Simulation summary

## 4H-carborundum, Zr dopant on a C site (Zr_C), 4H, C(k) site, charge state +1, 1 unpaired electron, off-center Zr, free-carrier scattering neglected, defect concentration 1×10²⁰ cm⁻³, directionally averaged
HSE06 (partly with r2SCAN force constants) + T-matrix and Boltzmann transport results
remark: the same calculation in r2SCAN missed its lab check on dopants that give free carriers; leaves out scattering by the defect's spin or reorientation; from a small supercell, whose images affect the defect strongly
κ_lat at 300 K with the defects modeled as pure mass disorder: 186 W/m·K

## cubic indium monophosphide in F-43m, B interstitial (B_i), defects of charge +1 at 1 × 10²⁰ cm⁻³, no scattering by free electrons or holes
r2SCAN + T-matrix and Boltzmann transport results
remark: this method missed its lab check on dopants that give free carriers; the defect's scattering is probably a little low
κ_lat at 300 K with defect-induced IFC changes alone (defect mass set to zero): 19.8 W/m·K